Formula & Symmetry & System & Functional & Result \\
\hline
Ti4CP3 & P-3m1, trigonal & - & r2SCAN meta-GGA & calculated VBM–CBM gap 0.00 eV \\
Na2PbNiO4 & Pbcm, orthorhombic & - & r2SCAN+U & bulk modulus B0 104 GPa \\
CuBeAuGeTe4 & I-4, tetragonal & temperature: 600, bands: hse06, carriers: electrons, doping: 19 & r2SCAN's bands fitted to HSE06's (with spin-orbit coupling) & Eg used (HSE06+SOC) 0.67 eV \\
Mg11Zn(NO3)2(OH)14F8 & P1, triclinic & - & HSE06 hybrid DFT & calculated VBM–CBM gap 4.70 eV \\
KNaAl2Sb8 & P21/m, monoclinic & - & r2SCAN+rVV10 & net magnetic moment μ 0.00 Bohr magnetons per atom \\
SrNb2N4 & P21/m & - & HSE06 hybrid DFT & calculated direct gap Eg^dir 3.08 eV; density 5.50 g/cm^3 \\
BeAl2SiN4 & Pmn21, orthorhombic & temperature: 300 & Boltzmann equation in PET-MAD, on a structure that the potential relaxed and DFT didn't & mean phonon thermal conductivity κph at 300 K from the Peierls-Boltzmann equation with a learned interatomic potential 82.30 W/mK; phonon thermal conductivity in the direction of highest conductivity at 300 K from Boltzmann transport calculations with an ML potential 90.62 W/mK; min. principal κL (300 K, BTE, MLIP) 67.36 W/mK; κph anisotropy ratio (max/min, 300 K, MLFF + BTE) 1.35; Tr(κL)/3 of the isotope-pure crystal at 300 K from the phonon Boltzmann equation with an ML interatomic potential 82.89 W/mK; average phonon linewidth-to-frequency ratio at 300 K from the Boltzmann transport equation with a machine-learned interatomic potential 0.29 % \\
Cu13Al2SnS16(112) slab & I-42m, tetragonal & - & r2SCAN meta-GGA & surface energy σ 0.62 J/m² \\
NiPd3O6 & R3, rhombohedral & - & r2SCAN+U & site magnetic moment (max.) 1.65 Bohr magnetons; magnetic polarization J 0.00 T \\
Cd4Te3S & R3m & (11-20) surface & r2SCAN meta-GGA & ionization potential (IP) 5.63 eV \\
Sn2GeTe3 & P3m1, trigonal & - & r2SCAN meta-GGA & shear modulus of elasticity 20 GPa; Young's modulus of elasticity 49 GPa \\
HgIn6Te4 & P-1 & - & r2SCAN+rVV10 & net magnetic moment μ 0.00 Bohr magnetons per atom \\
sulvanite-type Cu3TaS4 & P-43m, cubic & temperature: 300 & HSE06 hybrid DFT & HSE06 lattice thermal conductivity κ_lat in the c direction at 300 K from the phonon Boltzmann equation 4.95 W/mK \\
Li5Zn2Ni3In5O15 & Cmcm, orthorhombic & - & r2SCAN meta-GGA & shear modulus of elasticity 68 GPa; Young's modulus of elasticity 173 GPa \\
Ni5O8 & Imm2, orthorhombic & - & r2SCAN+U & cell volume per atom 10.1 A^3/atom \\
Cu3TeS2(112) slab & Imm2, orthorhombic & - & r2SCAN meta-GGA & surface energy σ 0.46 J/m² \\